compound & symmetry & system & functional & computed band gap [eV] \\
\hline
SrAuBi$_{2}$ & P4/nmm, #129 & (100) surface plane, 9.5 Å film & r2SCAN & 0.00 \\
MgSn2O3 & Pmm2 & sheet, 1 layer & HSE06+D3 & 3.38 \\
Pd$_{4}$Al & P2$_{1}$3, #198 & - & HISS & 0.00 \\
Co2Pd3Ni4 & C2/m & (110) surface, 10.2 Å film & HSE12 & 0.00 \\
In$_{2}$AlN$_{2}$As & Imm2, #44 & (100) surface plane, 5.5 Å film & HSE06 & 1.33 \\
K$_{4}$LiAg$_{3}$Ti$_{2}$S$_{8}$ & P1, #1 & - & r2SCAN & 0.41 \\
Cs$_{2}$PdNiH$_{6}$ & P$\bar{3}$m1, #164 & - & HSE06 & 0.70 \\
CoGa$_{2}$Al$_{6}$ & Immm, #71 & (001) surface plane, 12.5 Å film & PBEsol & 0.00 \\